Simulation summary

PET-OMat-S (machine-learned potential) gives intermetallic Fe<sub>3</sub>CoNi (space group R3m) (remark: not the ground state) an elastic stiffness c11 of 215.4 GPa, an elastic stiffness c12 of 140.1 GPa, an elastic stiffness c13 of 98.11 GPa, an elastic stiffness c33 of 299.8 GPa and an elastic stiffness c44 of -93.05 GPa.

MS-PBEl predicts that intermetallic TaRhCuGa (space group F-43m) has a calculated energy gap between occupied and unoccupied states of 0.086 eV.

DFT-HSE06 predicts that the (110) surface of zirconium iron nitride (Zr<sub>3</sub>FeN) (space group Cmcm) (6.2-Å-thick slab) has a calculated E<sub>gap</sub> of 0.00 eV.

PBEsol+DMFT predicts that Sr<sub>2</sub>CoZnO<sub>2</sub>Se<sub>2</sub> (space group Cm) has a largest local d moment surviving at long times in the paramagnet of 2.821 μB and a largest equal-time local magnetic moment of any d shell of 2.858 μB.

HSEsol predicts that the (11-20) surface of Zr2PbC (space group P63/mmc) (6.7 Å film) has a vacuum work function of 3.31 eV.

DFT-PBEsol gives a neutral platinum-on-titanium antisite defect (13-fold site) in titanium platinum silicide (Ti<sub>3</sub>Pt<sub>4</sub>Si<sub>4</sub>) (space group C2/m) (33-atom supercell) an electronic DOS in a window of about ±0.4 eV centered on the Fermi energy of 0.565 states/eV per atom.

BLYP gives intermetallic Ir<sub>7</sub>Cu (space group Fm-3m) an electronic DOS in a window of about ±0.4 eV centered on the Fermi energy of 1.199 states/eV per atom.

r2SCAN+D3(BJ) predicts that the (010) surface of strontium silver germanide (Sr<sub>2</sub>AgGe<sub>2</sub>) (space group C2/m) (9.3-Å-thick slab) has a vacuum work function of 2.94 eV.